Simulation summary

crystal, case, method, remark, result
the Σ21 (541)[-111] symmetric tilt grain boundary in fcc Rh, -, r2SCAN + Landauer transport, this method missed its lab check; a lower structure may exist, specific resistance 0.307 fΩ m²; average reflection probability R 41.6 %; ballistic Landauer conductance per unit area 1.354 ×10¹⁵ S/m²
Σ9 (221)[1-10] symmetric tilt grain boundary in bcc W, -, r2SCAN + Landauer transport, this method missed its lab check; may not be converged, specific resistance 1.84 fΩ m²; average reflection probability R 60.5 %; ballistic Landauer conductance per unit area 0.3285 ×10¹⁵ S/m²
Mo(110)/Cu(111) (bcc/fcc) contact with an interlayer of 2.6 O atoms per nm², "bottom-up sequence, lattice matching 11:14 (surface cells), largest strain 1.7%, in-plane rotation of close-packed rows 4° per successive crystal", PBEsol + Landauer transport, the same calculation in r2SCAN missed its lab check on sharp joins of pure metals; an idealized interface, specific resistance 1.15 fΩ m²; average reflection probability R for electrons incident from the lower Mo side 58.4 %; ⟨R⟩ for electrons impinging from the top Cu lead 55.4 %; ballistic Landauer conductance per unit area 0.4971 ×10¹⁵ S/m²
the C54 TiSi2(001) / 7 atomic planes of N-terminated rock-salt TaN(111) / C54 TiSi2(001) junction, "listed from the bottom up, matched at 3:7:3 surface cells, strained by up to 0.4%, each crystal's close-packed rows turned from the last one's by 18° then 18°, with a the shortest axis and c the longest", PBEsol + Landauer transport, the same calculation in r2SCAN missed its lab check on sharp joins of pure metals; an idealized interface, specific resistance 3.54 fΩ m²; average reflection probability R 65.6 %; ballistic Landauer conductance per unit area 0.1853 ×10¹⁵ S/m²
Σ51 (117)[1-10] symmetric tilt grain boundary in fcc Cu, -, PBEsol + Landauer transport, the same calculation in r2SCAN missed its lab check, specific resistance 0.124 fΩ m²; average reflection probability R 12.2 %; ballistic Landauer conductance per unit area 0.9890 ×10¹⁵ S/m²
fcc Rh(111) / 1 atomic plane of bcc Ta(110) / fcc Rh(111) junction, "bottom-to-top order, 11:9:11 commensurate interface supercell (surface cells per layer), max. strain 0.4%, layer-to-layer twist of close-packed rows 5°, then 5°, top electrode twinned with respect to the bottom one", PBEsol + Landauer transport, the same calculation in r2SCAN missed its lab check on sharp joins of pure metals; an idealized interface, specific resistance 0.946 fΩ m²; average reflection probability R 67.5 %; ballistic Landauer conductance per unit area 0.7133 ×10¹⁵ S/m²
fcc Cu(111) / AlNi-terminated Cmmm Ni5Al3(001) junction, "lowest layer listed first, 14 and 3 surface cells matched, strain within 2.5%, close-packed rows parallel", LAK + Landauer transport, the same calculation in r2SCAN missed its lab check on sharp joins of pure metals; an idealized interface, specific resistance 1.54 fΩ m²; average reflection probability R for electrons incident from the lower Cu side 68.3 %; ⟨R⟩ from the top Ni5Al3 side 41.1 %; ballistic Landauer conductance per unit area 0.3549 ×10¹⁵ S/m²
the fcc Ir(111) / CsCl-type NiAl(110) junction, "listed from the bottom up, matched at 13:7 surface cells, strained by up to 1.4%, close-packed rows parallel", r2SCAN + Landauer transport, this method missed its lab check on sharp joins of pure metals; an idealized interface, specific resistance 0.750 fΩ m²; average reflection probability R for electrons incident from the lower Ir side 65.1 %; ⟨R⟩ from the top NiAl side 35.0 %; ballistic Landauer conductance per unit area 0.6673 ×10¹⁵ S/m²